First-principles data

formula  symmetry  system  functional  remark  result
AlN  -  Ca–Ca defect pair (Ca_Al–Ca_Al), charge +1, spin 3/2, about C1 symmetry, nucleus: N with 3 Al at 1.90 to 1.95 Å and 1 Ca at 2.19 Å, 3.46 Å from the atom with the most spin  r²SCAN on HSE06 geometries  the ground state is unsure  e²Qq/h (¹⁴N) 4.44 MHz; site spin magnetisation (Voronoi-cell integration) 0.683 electrons
GaN  -  O–vacancy defect pair (O_N–v_N), charge +1, spin 1/2, about Cs symmetry, nucleus: N with 4 Ga at 1.94 Å, 4.83 Å from the atom with the most spin, mean of 2 alike  r²SCAN on HSE06 geometries  -  e²Qq/h (¹⁴N) 0.37 MHz; site spin magnetisation (Voronoi-cell integration) 0.043 electrons
β-Si3N4  -  Ge–Mg defect pair (Ge_Si–Mg_Si), charge -1, spin 1/2, about Cs symmetry, nucleus: N with 1 Si at 1.73 Å, 1 Ge at 1.82 Å and 1 Mg at 2.00 Å, with the most spin  HSE06  the sign means little, as η is near 1  e²Qq/h (¹⁴N) 4.58 MHz; η 0.94
BN  F-43m  C on B's site next to a vacancy of B, charge 0, spin 1, about Cs symmetry, nucleus: N with 3 B at 1.51 to 1.52 Å, with the most spin  r²SCAN on HSE06 geometries  -  e²Qq/h (¹⁴N) 1.39 MHz; site spin magnetisation (Voronoi-cell integration) 0.522 electrons